First-principles data

PBE run on Co7Mo4V2 (R-3m, rhombohedral) finished: E_f = -0.06 eV per atom
PET-OMat-S (machine-learned potential) run on PbCuP2 (I-42d, tetragonal) finished: E_f = 0.14 eV per atom
r²SCAN run on Pt3NiGeSi3 (Pm) (remark: doubtful: it includes the strain energy of another functional's geometry) finished: E_f = -0.57 eV per atom
PBEsol run on Pd2AuHg (Fm-3m) (remark: doubtful: it includes the strain energy of another functional's geometry) finished: E_f = -0.18 eV per atom
r²SCAN run on Al5NP3As (Imm2, orthorhombic) finished: E_f = -0.72 eV per atom
LDA run on cuprokalininite (Cr2CuS4), Fd-3m input geometry (remark: doubtful: it includes the strain energy of another functional's geometry) finished: E_f = -0.64 eV per atom
SevenNet-0 (machine-learned potential) run on AuCu3-type Sn3Th finished: E_f = -0.46 eV per atom
PBEsol run on CaVSi (P4/nmm) finished: E_f = -0.37 eV per atom
PW91 run on Ag2S (Pn-3m, cubic) (remark: doubtful: it includes the strain energy of another functional's geometry) finished: E_f = -0.07 eV per atom; vs measured: Ag2S (alpha, orthorhombic, P21/c): formation enthalpy = -32.59 kJ/mol (298 K)
PET-OMAD-S (machine-learned potential) run on AlScBN3 (P3m1, trigonal) finished: E_f = -1.05 eV per atom
PBEsol run on AsTaO2Se2 (Cmmm) finished: E_f = -1.03 eV per atom
SevenNet-l3i5 (machine-learned potential) run on ordered PbSe0.5Te0.5 (R3m, rhombohedral) finished: E_f = -0.35 eV per atom
PBEsol run on ZnSrAsF (P4/nmm, tetragonal) finished: E_f = -1.91 eV per atom
PET-OMAD-S (machine-learned potential) run on PbRb2Cl6 (Fm-3m, cubic) finished: E_f = -1.34 eV per atom; vs measured: formation enthalpy = -1293 kJ/mol (single crystal, 298 K)
PBEsol run on Si5C3Ge2 (P3m1, trigonal) (remark: doubtful: it includes the strain energy of another functional's geometry) finished: E_f = 0.11 eV per atom
PBE run on Zn2SrSb2 (P-4m2, tetragonal) finished: E_f = -0.22 eV per atom
PBEsol run on H2CuSiO4 (Pm, monoclinic) finished: E_f = -1.58 eV per atom; vs measured: H2CuSiO4 (dioptase, R-3): formation enthalpy = -1.761 eV/atom
PET-OMat-S (machine-learned potential) run on AlNb3CN3 (Pmm2, orthorhombic) finished: E_f = -0.79 eV per atom
PBE run on Ni3Pt3Fe2 (Pmmm, orthorhombic) (remark: doubtful: it includes the strain energy of another functional's geometry) finished: E_f = -0.17 eV per atom
PBE run on ordered In0.5Ga0.25Al0.25As (P3m1, trigonal) finished: E_f = -0.29 eV per atom
PBE run on ordered Sn0.25Ge0.75S0.5Se0.5 (Pm, monoclinic) (remark: doubtful: it includes the strain energy of another functional's geometry) finished: E_f = -0.29 eV per atom
PET-OMat-S (machine-learned potential) run on CuSe (P4/nmm, tetragonal) (remark: doubtful: it includes the strain energy of another functional's geometry) finished: E_f = -0.08 eV per atom; vs measured: CuSe (P63/mmc): formation enthalpy = -39.5 kJ/mol (298 K)
WC run on Li3Cu5 (P3m1) (remark: doubtful: it includes the strain energy of another functional's geometry) finished: E_f = 0.04 eV per atom
SevenNet-l3i5 (machine-learned potential) run on Ti4LaSr2LiO12 (I4/mmm, tetragonal) finished: E_f = -3.07 eV per atom